Calculated properties

Compound  Case  Theory  Remark  Elastic constant C44 [GPa]  Elastic constant C55 [GPa]  Elastic constant C66 [GPa]
polar orthorhombic (Pca21) HfO2 with Al on 12.5% of the cation sites and compensating vacancies on 3.12% of the O sites  (001) film at +2% biaxial strain, one quasi-random Hf28Al4O62 cell, single domain, axis 1 the long one and 3 along the polarization as counted from fluorite  r2SCAN+rVV10  not checked against measurements; a more distorted form of the stress-free polar phase is lower  80  22  67
orthorhombic Pca21 HfO2 in which Y atoms clustered next to one another take 12.5% of the metal sites and 3.12% of the O atoms are removed to balance the charge  stress-free, Hf28Y4O62 cell, single domain, axis 1 the long one and 3 along the polarization as counted from fluorite  r2SCAN+rVV10  not checked against measurements  78  64  103